Simulation summary

formula & space group & case & theory & remark & result \\
\hline
In$_3$Ga$_5$Se$_6$S$_2$ & P3m1 & -1% biaxial strain in the (0001) plane & r2SCAN+D3(BJ) & - & strain normal to the (0001) plane 0.594 % \\
nickel monosilicide (NiSi) & Pmmn & - & DFT-PBE & - & lowest optical phonon at the zone centre (negative if imaginary) 174.9 cm⁻¹ \\
HfZrWMo$_3$ & R3m & -1.5% biaxial strain in the (0001) plane & PET-OMat-S (machine-learned potential) & - & energy relative to the unstrained cell 7.772 meV/atom; mean in-plane stress, positive in tension -4.662 GPa \\
LiGaVS$_4$ & Imma & +2% biaxial strain in the (100) plane & DFT-PBEsol & - & lattice constant a 6.556 Å; lattice constant b 7.342 Å; lattice constant c 10.62 Å; density 3.324 g/cm³; mean distance to the nearest neighbour 2.380 Å; shortest distance from S to its first shell of neighbours 2.367 Å \\
arsenic (As) & Pm$\bar{3}$m & - & WC & doubtful & density of states within about 0.2 eV of the Fermi level 0.424 states/eV per atom \\
Ba$_2$ZrHfO$_6$ & P4/mmm & - & DFT-PBE & - & bulk modulus 155 GPa \\
HfZr$_4$NbN$_6$ & Cm & -1.5% biaxial strain in the (001) plane & PET-MAD-S 1.6 (machine-learned potential) & - & energy relative to the unstrained cell 8.324 meV/atom; mean in-plane stress, positive in tension -7.662 GPa \\
WMoO$_6$ & P4cc & -2.25% biaxial strain in the (001) plane, other dimensions held & DFT (r2SCAN) & - & mean distance to the nearest neighbour 1.805 Å; shortest distance from Mo to its first shell of neighbours 1.706 Å; longest distance from Mo to its first shell of neighbours 1.883 Å \\